Calculated properties

Q: What does PBEsol+D3(BJ) give for C4H10Br2AuN10 (P-1) (remark: doubtful: the cells may be in different spin or electronic states, so their differences needn't come from the stated change)?
A: The theoretical E_gap is 0.00 eV.

Task: estimate the DFT (PBEsol) result for orthorhombic AlGa2Sb3 (F222).
Answer: mean atomic volume 22.9 Å3/atom

Q: What does SevenNet-l3i5 (machine-learned potential) give for orthorhombic ScTe2 (Immm)?
A: The lowest ω_opt(Γ) (< 0 if imaginary) is 47.73 1/cm.

Task: estimate the revTPSS result for orthorhombic BiAu3O6 (Cmmm).
Answer: average DOS within approximately ±0.2 eV of the Fermi level 0.489 states/eV per atom

Q: What does HSE06 hybrid DFT give for cubic TaAs (tantalum arsenide) (Fm-3m)?
A: The bulk elastic modulus is 174 GPa.

Q: What does PET-OMat-S (machine-learned potential) give for cubic Mg2Ca6N (Fm-3m)?
A: The mean atomic volume is 30.6 Å3/atom.

Task: estimate the MACE-MPA-0 (machine-learned potential) result for orthorhombic Rh3B2 (Imma).
Answer: formation energy from the elements -0.29 eV per atom

Task: estimate the DFT (PBEsol) result for orthorhombic Rh3Sr4P (Pmm2).
Answer: formation energy from the elements -0.44 eV per atom